DFT results

Calculations on W2CuTmO8 (P2/c) with r2SCAN yield a ρ of 8.44 g/cm^3 and an energy relative to competing phases of 5 meV/atom.

With r2SCAN, we obtain for a (112) slab of Ag2Pd5Mg (I4/mmm) a surface energy σ of 1.43 J/m^2.

With r2SCAN, we obtain for CuCo3LuB (P6/mmm) (remark: the magnetic order is undecided) a net spin moment of 0.40 μ_B/atom.

With HSE06, we obtain for K2NiF4-type rubidium tetrafluorozincate a cell volume per atom of 17.1 Å³ per atom.

With r2SCAN, we obtain for a (01-14) slab of Sn3Pd7Mn2 (P-3m1) an electron work function of 4.54 eV.

Calculations on a (101) slab of TiZr3Sr4O12 (I4mm) with r2SCAN+rVV10 yield a surface energy σ of 1.50 J/m^2.

With r2SCAN+rVV10, we obtain for bismuth indate (BiInO3) (Pna2_1) an average electron effective mass of 1.18 mₑ.

Calculations on a (041) slab of SnAg5Mg2 (Pbam) with r2SCAN yield a surface energy σ of 0.75 J/m^2.

With HSE06, we obtain for InSb3F18 (P-3c1) a calculated energy gap of 6.16 eV.

Calculations on Mn2ThGe2 (I4/mmm) with r2SCAN yield a max. atomic moment of 3.61 μ_B, a magnetization of 0.00 T, an absolute value of the spin polarization at E_F of 0.00 % and an energetic preference for ferromagnetism over the lowest-lying alternative ordering of -134 meV per magnetic atom. In the lab, Mn2ThGe2 (phase not stated) shows an ordered moment of 1.8 μB (for Mn, 80 K, approximate, common to the compound series, neutron diffraction).

Calculations on a neutral Cd vacancy in HgCdTe2 (P-4m2) with r2SCAN+rVV10 yield a vacancy-induced change in total magnetic moment of 0.00 μ_B.

Calculations on Al36IrTi36Zr35 (R-3m) with r2SCAN yield a cell volume per atom of 18.4 Å³ per atom.

With HSE06, we obtain for AsTeSe (C2/m) a calculated smallest direct gap of 0.65 eV.

Calculations on AlZnAsS (R3m) with HISS yield a calculated HISS band gap of 2.69 eV and a calculated excess of the smallest direct bandgap over the fundamental bandgap at the HISS level of 0.00 eV.

With r2SCAN, we obtain for Co2Si (Pnma) a calculated energy gap of 0.00 eV. In the lab, it shows a band gap of 0 eV (metallic, no gap).

Calculations on the (010) surface of Co2SiO4 (Imma) with r2SCAN yield a surface energy σ of 1.37 J/m^2.

Calculations on Ti5ZnN6 (C2/m) with r2SCAN yield a surface energy of the most stable facet and termination in the N-rich limit of 1.32 J/m^2.

With r2SCAN, we obtain for Ti9O2N4 (P-3c1) a formation enthalpy of -1.86 eV per atom.

With r2SCAN+rVV10, we obtain for PtY4S2 (R-3m) a modulus of rigidity of 34 GPa and a modulus of elasticity in tension of 89 GPa.

With r2SCAN, we obtain for MgSiO3 (C2/c) a ρ of 2.89 g/cm^3, an energy relative to competing phases of 143 meV/atom and an atomisation energy per atom of 5.91 eV per atom. In experiments on MgSiO3 (enstatite, Pbca), the density is 3.19 g/cm³ (initial density before shock).

With r2SCAN+U, we obtain for Mn3OF5 (C2/m) a formation enthalpy of -2.75 eV per atom.

With r2SCAN+rVV10, we obtain for AgHg2InSe4 (I-42m) a net spin moment of 0.00 μ_B/atom.

Calculations on GaIn7P8 (F-43m) with r2SCAN+rVV10 yield a formation enthalpy of -0.36 eV per atom.

Calculations on Ag2KAsSe4 (I-42m) with r2SCAN+rVV10 yield a ρ of 5.10 g/cm^3, an energy relative to competing phases of 17 meV/atom and an atomisation energy per atom of 3.03 eV per atom.